Calculated properties

HSE06 on r2SCAN geometries run on low-density a-InGaZnO4 model with ρ = 5.24 g·cm⁻³, H atom (neighbours Zn at 1.54 Å (which has 3 O), In at 2.31 Å (6 O); nearest O at 2.47 and 2.55 Å) at an O vacancy holding one H (charge 0; as H on metal; the missing O was bonded to 2 In and 1 Zn; nearest metals In at 1.8 Å, In at 1.9 Å, Zn at 2.2 Å, Zn at 2.5 Å and In at 3.5 Å) (remark: not checked against measurements; a learned potential made the glass; this form is never the stable one in HSE06) finished: isotropic ¹H hyperfine coupling = 7.1 MHz, principal ¹H hyperfine value (smallest in size) = 6.3 MHz, principal ¹H hyperfine value (middle in size) = 6.6 MHz, principal ¹H hyperfine value (largest in size) = 8.5 MHz